Computed values

[r²SCAN ΔSCF] amorphous InGaZnO4 quenched at 270 K/ps, O atom (neighbours Ga at 1.86 Å (which has 4 O), Ga at 1.93 Å (3 O), Zn at 2.06 Å (5 O), In at 2.51 Å (5 O); 2.58 Å from the defect) at an O vacancy holding one H (charge +1; as H on metal; the missing O was bonded to 2 In, 1 Ga and 1 Zn; nearest metals Ga at 1.8 Å, Zn at 2.2 Å, In at 2.6 Å, In at 2.8 Å and Ga at 3.3 Å) (remark: not checked against measurements; a learned potential made the glass; without the cell's charged background, about 0.2 eV higher per unit of positive charge): core-level O 1s binding-energy shift (relative to its element's mean in the defect-free film) = 0.40 eV
[PBEsol ΔSCF on r²SCAN+rVV10 geometries] α-cristobalite SiO2 (101) with silanol number αOH = 4.9 nm⁻² (single silanols), O atom (in C7H19HfN2O; bonded to C and Hf; accepting an H bond from O) of the adsorbed product of the step O-Hf(NEtMe)3* + MeOH → O-Hf(NEtMe)2(OMe)* + HNEtMe (earlier: Hf(NEtMe)4 binds at O-H and loses NEtMe as HNEtMe), θ = 0.61 nm⁻² (remark: its lab check passed, but had no case like this; the product may have lower forms): core-level O 1s binding energy (from the vacuum level of the adsorbate-free surface, calibrated to one measured line) = 536.89 eV, core-level O 1s binding-energy shift (relative to the substrate's own line) = -1.05 eV